{"formula": "Cu₂Se₃", "sg": "Cmcm, no. 63", "xc": "LDA", "D(E) averaged from about 0.2 eV below to about 0.2 eV above EF [states/eV per atom]": 0.485}
{"formula": "InCuPd₂", "sg": "P4/mmm, no. 123", "xc": "LDA", "D(E) averaged from about 0.2 eV below to about 0.2 eV above EF [states/eV per atom]": 0.213, "average vF [10⁵ m/s]": 6.040}
{"formula": "Sn₂Co₄Fe₃", "sg": "P3̄m1, no. 164", "case": "in the unit cell of Fe₃Co₄Ge₂", "xc": "HISS", "D(E) averaged from about 0.2 eV below to about 0.2 eV above EF [states/eV per atom]": 0.248, "spin polarization near the Fermi level [%]": -21.28, "maximum local spin moment [Bohr magnetons]": 3.300}
{"formula": "Au₃Cu₃Pt₂", "sg": "P2/m, no. 10", "case": "ordered P2/m structure with 67% unlike-atom pairs", "xc": "r2SCAN", "D(E) averaged from about 0.2 eV below to about 0.2 eV above EF [states/eV per atom]": 0.332}
{"formula": "CuCo₂Zr₂", "sg": "C2/c, no. 15", "xc": "BLYP", "D(E) averaged from about 0.2 eV below to about 0.2 eV above EF [states/eV per atom]": 0.993}
{"formula": "AlNiFeTi", "sg": "F4̄3m, no. 216", "xc": "r2SCAN", "D(E) averaged from about 0.2 eV below to about 0.2 eV above EF [states/eV per atom]": 0.352, "average vF [10⁵ m/s]": 3.791, "spin polarization near the Fermi level [%]": 90.12}
{"formula": "tetragonal CsO2", "sg": "I4/mmm", "xc": "WC", "remark": "doubtful: the average over energy may be far from the value at the Fermi level itself, and can even change the other way", "D(E) averaged from about 0.2 eV below to about 0.2 eV above EF [states/eV per atom]": 2.274}
{"formula": "Pd₅Pt₂Fe₂Mn", "sg": "P4mm, no. 99", "case": "in the unit cell of MnFe₂Pt₂Ni₅", "xc": "r²SCAN+rVV10", "D(E) averaged from about 0.2 eV below to about 0.2 eV above EF [states/eV per atom]": 0.697, "spin polarization near the Fermi level [%]": -25.84, "maximum local spin moment [Bohr magnetons]": 3.697}
{"formula": "CoFe₂Ge", "sg": "F4̄3m, no. 216", "case": "+2% axial strain in the [001] direction", "xc": "PBEsol", "D(E) averaged from about 0.2 eV below to about 0.2 eV above EF [states/eV per atom]": 0.527, "average vF [10⁵ m/s]": 3.512, "spin polarization near the Fermi level [%]": 17.04, "maximum local spin moment [Bohr magnetons]": 2.675, "total energy per atom referenced to zero strain [meV per atom]": 1.659, "uniaxial stress σ (positive in tension) [GPa]": 2.150}
{"formula": "Zr2RuGe2", "sg": "P4/mbm", "case": "-0.5% uniaxial strain along [110]", "xc": "r²SCAN+SOC", "D(E) averaged from about 0.2 eV below to about 0.2 eV above EF [states/eV per atom]": 0.303, "total energy per atom referenced to zero strain [meV per atom]": 0.375, "uniaxial stress σ (positive in tension) [GPa]": -1.342}
{"formula": "Fe₃Si₂", "sg": "R3̄m, no. 166", "xc": "SCAN+rVV10", "D(E) averaged from about 0.2 eV below to about 0.2 eV above EF [states/eV per atom]": 0.543, "spin polarization near the Fermi level [%]": -21.68, "maximum local spin moment [Bohr magnetons]": 1.903}
{"formula": "Ga₃P₂As", "sg": "Immm, no. 71", "case": "in the unit cell of In₃P₂As", "xc": "HSE06", "D(E) averaged from about 0.2 eV below to about 0.2 eV above EF [states/eV per atom]": 0.481}
{"formula": "EuCsTe₂", "sg": "P6₃/mmc, no. 194", "case": "-2.4% axial strain in the [0001] direction", "xc": "v2-sregTM", "D(E) averaged from about 0.2 eV below to about 0.2 eV above EF [states/eV per atom]": 0.992, "spin polarization near the Fermi level [%]": 82.99, "maximum local spin moment [Bohr magnetons]": 6.282}
{"formula": "Ge2Ga2Te5", "sg": "P-3m1", "xc": "LDA", "D(E) averaged from about 0.2 eV below to about 0.2 eV above EF [states/eV per atom]": 0.356}
{"formula": "AgMo₃", "sg": "Pm3̄n, no. 223", "case": "in the unit cell of Mo₃Ir", "xc": "r2SCAN", "D(E) averaged from about 0.2 eV below to about 0.2 eV above EF [states/eV per atom]": 0.726}
{"formula": "Nb2Ru3IrCo2", "sg": "Pmm2", "case": "at 5 GPa", "xc": "LDA", "D(E) averaged from about 0.2 eV below to about 0.2 eV above EF [states/eV per atom]": 0.984}
{"formula": "ScHf₂N", "sg": "P6₃/mmc, no. 194", "xc": "r2SCAN", "D(E) averaged from about 0.2 eV below to about 0.2 eV above EF [states/eV per atom]": 0.832}
{"formula": "Hf₄O₅", "sg": "I4/m, no. 87", "xc": "WC", "D(E) averaged from about 0.2 eV below to about 0.2 eV above EF [states/eV per atom]": 0.330}
{"formula": "InCd₄Ba₂Si₃", "sg": "P4̄m2, no. 115", "case": "in the unit cell of Ba₂Ag₄InSi₃", "xc": "AM05", "D(E) averaged from about 0.2 eV below to about 0.2 eV above EF [states/eV per atom]": 0.299}
{"formula": "LiCuAg3Zn4", "sg": "Imm2", "case": "+1% biaxial strain in the (010) plane", "xc": "r²SCAN+SOC", "D(E) averaged from about 0.2 eV below to about 0.2 eV above EF [states/eV per atom]": 0.257}
{"formula": "AuVTi₂", "sg": "P4/mmm, no. 123", "xc": "PBEsol", "D(E) averaged from about 0.2 eV below to about 0.2 eV above EF [states/eV per atom]": 1.071, "average vF [10⁵ m/s]": 3.035, "G_VRH [GPa]": 51.49, "aggregate Young's modulus Y (VRH) [GPa]": 139.3, "total energy with respect to the P42/mmc structure [meV per atom]": 38.94, "Poisson's ratio (Hill)": 0.353}
{"formula": "PtIn4", "sg": "Im-3m", "xc": "TPSS", "remark": "doubtful", "D(E) averaged from about 0.2 eV below to about 0.2 eV above EF [states/eV per atom]": 0.552}
{"formula": "NiPtCo₃Fe₅", "sg": "P4mm, no. 99", "case": "-1.5% axial strain in the [110] direction", "xc": "PBEsol", "D(E) averaged from about 0.2 eV below to about 0.2 eV above EF [states/eV per atom]": 0.866, "spin polarization near the Fermi level [%]": -59.11, "maximum local spin moment [Bohr magnetons]": 2.704, "total energy per atom referenced to zero strain [meV per atom]": 1.361, "uniaxial stress σ (positive in tension) [GPa]": -2.501}
{"formula": "ScTaCoSi2", "sg": "C2/m", "xc": "MS-B86bl", "D(E) averaged from about 0.2 eV below to about 0.2 eV above EF [states/eV per atom]": 0.620}
{"formula": "Al₃NiPt₂", "sg": "P4̄m2, no. 115", "case": "pressurized to 4 GPa", "xc": "v2-sregTM", "D(E) averaged from about 0.2 eV below to about 0.2 eV above EF [states/eV per atom]": 0.487}
{"formula": "MoNbTe₄", "sg": "Amm2, no. 38", "case": "+1.6% axial strain in the [100] direction", "xc": "HSE06", "D(E) averaged from about 0.2 eV below to about 0.2 eV above EF [states/eV per atom]": 0.345}
{"formula": "AuAg", "sg": "P21/m", "xc": "LDA", "D(E) averaged from about 0.2 eV below to about 0.2 eV above EF [states/eV per atom]": 0.261, "average vF [10⁵ m/s]": 11.56}
{"formula": "IrAgCo₄", "sg": "P4/mmm, no. 123", "xc": "r2SCAN", "D(E) averaged from about 0.2 eV below to about 0.2 eV above EF [states/eV per atom]": 0.853, "spin polarization near the Fermi level [%]": -56.33, "maximum local spin moment [Bohr magnetons]": 1.961}
{"formula": "Ga₂ZnIr₂Co₂Mn", "sg": "P4mm, no. 99", "xc": "BEEF-vdW", "D(E) averaged from about 0.2 eV below to about 0.2 eV above EF [states/eV per atom]": 0.652, "spin polarization near the Fermi level [%]": 36.18, "maximum local spin moment [Bohr magnetons]": 3.130}
{"formula": "ZnPd₃Sr₂Ge₄", "sg": "P4̄m2, no. 115", "case": "+1% axial strain in the [001] direction", "xc": "r²SCAN+SOC", "D(E) averaged from about 0.2 eV below to about 0.2 eV above EF [states/eV per atom]": 0.431, "total energy per atom referenced to zero strain [meV per atom]": 0.528, "uniaxial stress σ (positive in tension) [GPa]": 0.676}
{"formula": "Hf2Se5S", "sg": "Pm", "case": "on the lattice of Ti2Se5S", "xc": "r²SCAN+D3(BJ)", "D(E) averaged from about 0.2 eV below to about 0.2 eV above EF [states/eV per atom]": 0.133}
{"formula": "MnCr2PbSe6", "sg": "R3", "xc": "r2SCAN", "D(E) averaged from about 0.2 eV below to about 0.2 eV above EF [states/eV per atom]": 0.298, "spin polarization near the Fermi level [%]": 79.47, "maximum local spin moment [Bohr magnetons]": 3.842}